* CuTl₃P₂Te₂ (space group P4̄m2, #115): PBEsol G_Hill 19.59 GPa, isotropic Young's modulus in the Voigt–Reuss–Hill (VRH) scheme 51.94 GPa, C11 77.15 GPa, C12 30.78 GPa, C13 41.03 GPa, C33 66.41 GPa
* Cs₂PtSSe (space group Imm2, #44): r²SCAN mean atomic volume 30.9 Å³ per atom
* ordered Sc₀.₅Al₀.₅N (space group P3m1, #156), (112̄0) plane strained biaxially by +1%: PET-MAD-S 1.6 (machine-learned potential) mean atomic volume 12.5 Å³ per atom
* RbBe₂F₅ (space group C2, #5), [001]–[010] shear strain: +4.5%: r²SCAN calculated energy band gap 8.21 eV
* Ta₂WO₈ (space group Cm, #8), (001) plane strained biaxially by +1.5%: r²SCAN minimum optical phonon frequency ω_min at the Γ point (imaginary modes negative) -270.3 cm^-1
* AlGa₃PAsSb₂ (space group Pm, #6): r²SCAN enthalpy of formation -0.33 eV atom⁻¹
* Rh₂CuAl (space group P4/mmm, #123): PET-OMat-S (machine-learned potential) enthalpy of formation -0.52 eV atom⁻¹
* NaDyS₂ (space group R3̄m, #166), (112̄0) plane strained biaxially by -1%: MACE-MPA-0 (machine-learned potential) minimum optical phonon frequency ω_min at the Γ point (imaginary modes negative) 118.1 cm^-1